Q: What does r2SCAN give for the (010) surface of In-Ga-Bi compound In6Ga2Bi [C2/m] (film thickness 9.4 Å) (remark: doubtful)?
A: The mean density of states in a window of roughly ±0.2 eV centred on EF is 0.422 states/eV per atom.

Q: What does HSE06 give for the (010) surface of C3GeSi3Sn [Amm2] (film thickness 13.8 Å) (remark: doubtful)?
A: The mean density of states in a window of roughly ±0.2 eV centred on EF is 0.240 states/eV per atom.

Task: estimate the optB88-vdW result for the (001) surface of Zr-Pd-In compound ZrPdIn2 [Cmcm] (film thickness 13.9 Å).
Answer: mean density of states in a window of roughly ±0.2 eV centred on EF 0.625 states/eV per atom

Q: What does r2SCAN+rVV10 give for the (100) surface of Cr-Rh compound Cr3Rh4 [I4/mmm] (film thickness 3.9 Å)?
A: The mean density of states in a window of roughly ±0.2 eV centred on EF is 1.420 states/eV per atom.

Q: What does PBEsol give for the (101) surface of Ca-Ag-Zn compound Ca3Ag2Zn [P4/mmm] (film thickness 10.3 Å)?
A: The mean density of states in a window of roughly ±0.2 eV centred on EF is 0.717 states/eV per atom.

Task: estimate the LDA result for the (101) surface of strontium nickel silicide SrNi2Si2 [I4/mmm] (film thickness 7.5 Å).
Answer: mean density of states in a window of roughly ±0.2 eV centred on EF 0.551 states/eV per atom

Task: estimate the PBEsol result for the (001) surface of V4Rh [C2/m] (7.9 Å film).
Answer: mean density of states in a window of roughly ±0.2 eV centred on EF 1.167 states/eV per atom

Task: estimate the LDA result for the (001) surface of Ba2InO4 [I4/mmm] (13.1 Å film).
Answer: mean density of states in a window of roughly ±0.2 eV centred on EF 1.288 states/eV per atom

Q: What does LDA give for the (100) surface of strontium ruthenium iridium silicide SrRuIrSi2 [I-4m2] (film thickness 12.5 Å)?
A: The mean density of states in a window of roughly ±0.2 eV centred on EF is 0.520 states/eV per atom.

Q: What does HSE06 give for a (100) surface slab of calcium aluminum fluoride Ca2AlF8 (around 13 Å in thickness, indices relative to the ordered structure's axes, outermost Ca exchanged for Mg)?
A: The mean density of states in a window of roughly ±0.2 eV centred on EF is 0.436 states/eV per atom.

Q: What does LDA give for Mo2Se5TeV [Cm]?
A: The mean density of states in a window of roughly ±0.2 eV centred on EF is 0.404 states/eV per atom, the spin polarisation near the Fermi level is -5.31 % and the largest atomic spin magnetic moment is 0.565 Bohr magnetons.

Task: estimate the PBEsol result for ZrTiFe2 [P4/mmm].
Answer: mean density of states in a window of roughly ±0.2 eV centred on EF 0.448 states/eV per atom, Fermi-surface average of vF 2.826 10⁵ m/s, arithmetic mean of the Voigt and Reuss shear moduli 73.73 GPa, aggregate Young's modulus Y (VRH) 195.6 GPa, stiffness matrix element C11 341.8 GPa and stiffness matrix element C12 99.59 GPa

Q: What does mBEEF give for the (101) surface of iridium silicide Ir3Si [I4/mcm] (film thickness 6.6 Å)?
A: The mean density of states in a window of roughly ±0.2 eV centred on EF is 0.824 states/eV per atom.

Q: What does r2SCAN+SOC give for the (010) surface of hafnium titanium germanide Hf2Ti3Ge4 [P2_1/c] (film thickness 3.4 Å)?
A: The mean density of states in a window of roughly ±0.2 eV centred on EF is 0.781 states/eV per atom.

Task: estimate the PBEsol result for the (100) surface of titanium niobium oxide TiNbO4 [Pmma] (film thickness 3.9 Å).
Answer: mean density of states in a window of roughly ±0.2 eV centred on EF 0.318 states/eV per atom, spin polarisation near the Fermi level 44.95 % and largest atomic spin magnetic moment 0.344 Bohr magnetons

Task: estimate the AM05 result for the (110) surface of Ta-Pd compound TaPd [P4/mmm] (film thickness 9.8 Å).
Answer: mean density of states in a window of roughly ±0.2 eV centred on EF 0.965 states/eV per atom

Task: estimate the r2SCAN+SOC result for the (100) surface of Mg-Ag-In compound Mg2Ag2In [P4/mbm] (film thickness 11.3 Å) (remark: doubtful).
Answer: mean density of states in a window of roughly ±0.2 eV centred on EF 0.304 states/eV per atom

Q: What does HSE06 give for Hf2ZnN [R-3m]?
A: The mean density of states in a window of roughly ±0.2 eV centred on EF is 0.292 states/eV per atom and the Fermi-surface average of vF is 5.820 10⁵ m/s.

Task: estimate the vdW-DF3-opt2 result for the (101) surface of Nb-Ru-Zn compound Nb4Ru5Zn [P4/mmm] (film thickness 12.3 Å).
Answer: mean density of states in a window of roughly ±0.2 eV centred on EF 0.627 states/eV per atom

Q: What does HISS give for the (100) surface of Mo-Al compound MoAl4 [I4/m] (film thickness 16.4 Å)?
A: The mean density of states in a window of roughly ±0.2 eV centred on EF is 0.307 states/eV per atom.

Q: What does HSE06 give for a (100) film of Co2PtSi2 (about 13 Å thick (on the ordered crystal's own axes), with Ru for the outermost Co)?
A: The mean density of states in a window of roughly ±0.2 eV centred on EF is 0.440 states/eV per atom.

Q: What does PBEsol give for the Pt-Au compound Pt3Au [P4/mmm]?
A: The mean density of states in a window of roughly ±0.2 eV centred on EF is 1.409 states/eV per atom and the Fermi-surface average of vF is 3.364 10⁵ m/s.

Task: estimate the r2SCAN+SOC result for the (311) surface of L12 AgPt3 (film thickness 7.1 Å) (remark: doubtful).
Answer: mean density of states in a window of roughly ±0.2 eV centred on EF 1.085 states/eV per atom

Task: estimate the r2SCAN result for the (0001) surface of Fe-Co compound Fe7Co2 [P-3m1] (film thickness 7.3 Å).
Answer: mean density of states in a window of roughly ±0.2 eV centred on EF 0.652 states/eV per atom, spin polarisation near the Fermi level -52.42 % and largest atomic spin magnetic moment 3.061 Bohr magnetons